DFT results

Calculations on Pb2TeSe in P4/mmm with PET-OMat-S (machine-learned potential) yield an alloy formation enthalpy from the Fm3̄m parent compounds PbSe and PbTe of 26.43 meV/atom.